DFT (PBEsol) predicts that Ba6Ni2O5S3 [C2, #5] has a nearest-neighbor distance averaged over O atoms of 1.824 Å and a nearest-neighbor distance averaged over S atoms of 2.743 Å.
SG4 predicts that Hf substituting for Y in YRh2PtB [P2/m] (1 in 6) (remark: doubtful: it includes the strain energy of another functional's geometry) has an energy of substitution of 0.55 eV.
DFT-LDA predicts that Ti4Co5Ir3 [Pm] (remark: doubtful: it includes the strain energy of another functional's geometry) has a formation energy per atom of -0.52 eV per atom.
rMS-RPBEl gives Mo-site Re in molybdenum gallium carbide Mo2Ga2C [P63/mmc, #194] (1 of 16 replaced) (remark: doubtful: it includes the strain energy of another functional's geometry) an energy of substitution of 0.74 eV.
r²SCAN+D3(BJ)-ATM predicts that a sheet of Ca2CdI6 [C2/m] (3 layers) has an E_vac − E_CBM of 3.75 eV.
r2SCAN meta-GGA predicts that the (100) surface of YMnFeGe2 [I-4m2] (3.9 Å film) has a net magnetization of 1.20 Bohr magnetons per atom.
HSE06 hybrid DFT gives a neutral Ag interstitial in Au4Ag [I4/mmm] (25-atom cell, Ag-rich) (remark: doubtful: it includes the strain energy of another functional's geometry) a ΔEf of 3.76 eV.
revTPSS gives NiAs-type MgTe(11-20) (slab thickness = 8.4 Å) (remark: doubtful: it includes the strain energy of another functional's geometry) a specific surface energy of 0.36 J/m².
r²SCAN+D3(BJ)-ATM gives a neutral missing Sr atom (site 1 of 2) in strontium tantalum titanium oxide Sr3TaTi2O9 [P-3m1, #164] (30 atoms per supercell, pure elements as reference) a ΔEf of 4.06 eV.
r2SCAN meta-GGA gives O-site F (site 2 of 10) in tantalum niobium oxide TaNb3O10 [P1, #1] (1 of 20 replaced) a unit-cell parameter a of 3.825 Å, a b-axis lattice constant of 6.787 Å, a cell parameter along the c axis of 7.832 Å, a mean separation between the doped site and its nearest neighbour (NN) of 2.099 Å and a volume change per atom of -0.209 %.
WC gives a neutral missing N atom in strontium iron nitride Sr3FeN3 [P63/m, #176] (28 atoms per supercell) a density of states N(E) averaged over approximately EF ± 0.4 eV of 0.329 states/eV per atom, a spin polarization near the Fermi level of -7.97 %, a M_tot per cell of 0.378 Bohr magnetons and a largest on-site spin moment of 2.430 Bohr magnetons.
MS1 predicts that the V-Ni compound VNi5 [C2/m, #12] has a density of states N(E) averaged over approximately EF ± 0.4 eV of 1.075 states/eV per atom.
HSE06 hybrid DFT predicts that the silver bismuth oxide Ag2BiO3 [Pnn2, #34] has a calculated energy of the lowest unoccupied state relative to the highest occupied state of 1.823 eV.
HSE06 hybrid DFT gives As3GaIn3Sb [Pm, #6] a calculated E_gap of 0.31 eV.
HSE06 hybrid DFT gives a (0001) slab of palladium tin selenide Pd2SnSe3 [P-3m1, #164] (slab thickness = 5.0 Å) a calculated E_gap of 0.00 eV.
DFT-LDA predicts that a two-dimensional crystal of niobium titanium selenide Nb2TiSe6 [C2/m, #12] (thickness 1 layer) has a density of states N(E) averaged over approximately EF ± 0.2 eV of 0.630 states/eV per atom.
HSE06 hybrid DFT predicts that a (10-10) slab of lithium yttrium arsenide Li3YAs2 [P-3m1, #164] (slab thickness = 10.9 Å) has an ionization potential of 4.21 eV.
DFT (PBEsol) predicts that C2SiTi(11-20) [P3m1, #156] (slab thickness = 8.1 Å) has a specific surface energy of 2.07 J/m².
SCAN+rVV10 predicts that a thin film exposing the (11-20) face of tantalum nickel phosphide TaNi2P2 (≈15-Å-thick layer, indices in the ordered crystal's lattice basis) has a density of states N(E) averaged over approximately EF ± 0.2 eV of 0.521 states/eV per atom.
r2SCAN meta-GGA gives the Co-Fe-Pt-Ni compound CoFePtNi [P2/m, #10] a density of states N(E) averaged over approximately EF ± 0.4 eV of 0.645 states/eV per atom, a spin polarization near the Fermi level of -60.03 % and a largest on-site spin moment of 3.203 Bohr magnetons.
SOGGA gives Au-site Cd (4-fold site) in Ca-Pd-Au-Ga compound Ca2PdAu3Ga4 [C222, #21] (1 of 9 replaced) a density of states N(E) averaged over approximately EF ± 0.4 eV of 0.419 states/eV per atom.
DFT (PBEsol) gives Ir-site Pt in Ti-Ir-Co compound TiIrCo6 [P4/mmm, #123] (1 of 4 replaced) an energy of substitution of 0.01 eV.
r²SCAN+SOC gives the Ba-Mg-In compound Ba6Mg2In [Fmmm, #69] (remark: doubtful: it includes the strain energy of another functional's geometry) a formation energy per atom of -0.17 eV per atom.
PET-OMAD-S (machine-learned potential) predicts that the La-Pt-Sn compound La2PtSn2 [C2/m, #12] (remark: without LO-TO splitting) has a highest optical phonon frequency at Γ of 164 cm-1.
DD-r²SCANH predicts that neutral antisite Zn on the Mg sublattice in MgO4SiZn [Pmc21, #26] (28 atoms per supercell) has a calculated largest Eg near the Fermi energy of 6.800 eV and a calculated energy of the lowest unoccupied state relative to the highest occupied state of 6.800 eV.
DFT (PBEsol) predicts that a thin film exposing the (0001) face of Nb-W compound Nb4W3 (thickness ≈ 13 Å, indexed as {111} in the underlying cubic cell, V substituted for the outermost W) has a density of states N(E) averaged over approximately EF ± 0.2 eV of 0.898 states/eV per atom, a spin polarization near the Fermi level of 1.99 % and a largest on-site spin moment of 0.765 Bohr magnetons.
optPBE-vdW predicts that the zirconium tantalum tungsten carbide Zr3TaWC5 [Cm, #8] has a density of states N(E) averaged over approximately EF ± 0.4 eV of 0.274 states/eV per atom.
HSE06+D3(BJ) gives a two-dimensional crystal of Mo3Re2S7Te3 [Cm, #8] (thickness 1 layer) (remark: doubtful: this k-mesh is coarse for a metal) an ionization potential of 5.54 eV.
EAM (force field) gives a (100) slab of Pd-Au compound Pd8Au3 [C2/m, #12] (slab thickness = 8.5 Å) a specific surface energy of 1.58 J/m².
GW (G0W0@r²SCAN) gives Ge substituting for Al in MnAlF5 [Cmcm] (1 in 6) (remark: doubtful: the run may have ended in a false, metastable or unconverged electronic or spin state) a calculated largest Eg near the Fermi energy of 3.011 eV and a calculated energy of the lowest unoccupied state relative to the highest occupied state of 3.011 eV.
r²SCAN+D3(BJ) gives a two-dimensional crystal of Au2BrI [P42cm, #101] (2 ML) (remark: doubtful) an ionization potential of 4.49 eV.
r2SCAN meta-GGA predicts that a (101) slab of Fe-Co-Pd compound Fe3Co2Pd [P4/mmm, #123] (slab thickness = 10.4 Å) has a net magnetization of 2.19 Bohr magnetons per atom.